First-principles data

[r²SCAN] As1 Cu6 [P63/m]: E_f = 0.04 eV atom⁻¹
[r²SCAN] Pt2 Sr3 [R-3], (0001) facet: E_surf = 0.64 J m-2
[HSE] Be1 F4 Sn1 [R3]: calculated band gap = 5.74 eV
[HSE] Cs2CuSbSe4 [Fddd]: average volume per atom = 37.1 Å³/atom
[G₀W₀@r2SCAN] Bi2 O12 Sb1 Sc3 [P2/c]: calculated E_g (G0W0) = 3.19 eV
[r²SCAN] Ca2ErTaO6 [Pc]: E_f = -3.48 eV atom⁻¹
[r²SCAN] In3 Lu1 O6 [P1]: E_f = -2.34 eV atom⁻¹
[HSE06+D3] LaGeSe3 [R-3]: calculated lowest direct bandgap = 1.87 eV, calculated band-gap energy (incl. SOC) = 1.78 eV, calculated density = 5.30 g/cm³, formation energy ΔE_cp relative to the most competing phases = 163 meV atom⁻¹